Formula  Space group  Method  Volume [Å³/atom]
BaSrCa4P2Sb2  I4mm  r²SCAN  36.9